{"formula": "ORa₃Si", "sg": "Pnma, #62", "case": "La at the Ra position (LaRa)", "xc": "derived from HSE06, and from a hydrogen-like model (on r2SCAN+rVV10's band mass), and from the study of a defect (r2SCAN+rVV10, against HSE06's band edges)", "formation energy of the ionised lanthanum dopant for a Fermi level at the conduction band edge [eV]": 0.86}